Computed values

formula  case  theory  max. Si restoring force [eV/Å]  height gained by the silicon atom at the force maximum [Å]  θ_exit (from the surface normal, as the Si comes clear) [deg]  E_∥ of Si as it clears the surface [eV]  slab kinetic energy as the Si atom clears the surface [eV]  displacement of the most displaced slab atom as the silicon atom clears the surface [Å]
bare C54-TiSi2(001)  recoil ejection of Si from the surface, kick 25° from the outward normal at a random open azimuth to the Si atom, which has 4 Si-Ti and 3 Si-Si bonds to the surface and is outermost, 1.57 nm² cell at 0 K, one trajectory after a recoil of 8.072 eV  r2SCAN molecular dynamics  2.55  2.40  61  1.54  0.24  0.59